{"compound": "Ge2C3", "space_group": "R3m", "system": "-3% biaxial strain in the (0001) plane", "method": "rVV10", "volume [Å³/atom]": 11.0}
{"compound": "trigonal ZrMoN2", "space_group": "P-3m1", "system": "at 7.5 GPa", "method": "PBEsol", "volume [Å³/atom]": 10.6}
{"compound": "tetragonal Fe2Si3", "space_group": "P-4c2", "system": "+2.25% biaxial strain in the (001) plane", "method": "WC", "remark": "doubtful: the gap is so narrow that the bands may be crossed or inverted", "theoretical smallest direct gap [eV]": 0.134}
{"compound": "CoPdSi2", "space_group": "P4/mmm", "method": "PET-OMat-S (machine-learned potential)", "bulk modulus [GPa]": 166}